bare monoclinic HfO2(001), surface Hf atom (bonded to 5 O, and to 2 F of the adsorbate; 0.9 Å below the adsorbate-free surface's top heavy atom) beside intact adsorbed MoF6, coverage 0.95 per nm²
functional: PBEsol ΔSCF on r²SCAN+rVV10 geometries
remark: its lab check passed, but had no case like this; the surface is metastable, as it has a lower form; partly dissociated, with a bond stretched by over 18%; at best metastable, as a reacted form is lower; a bond of the surface opens; less sure for a transition metal in a compound
Hf 4f7/2 binding energy shift relative to the substrate peak: 0.49 eV